Calculated properties

- W$_2$MoGe$_3$Si$_3$ in Cm, -0.75% uniaxial strain along [001]: PBEsol volume 14 Å³ per atom
- Sr2ZrTiO6 in P4/mcc, +2% biaxial strain in the (001) plane: PET-OMAD-S (machine-learned potential) energy relative to the unstrained cell 9.059 meV/atom, mean in-plane stress, positive in tension 5.547 GPa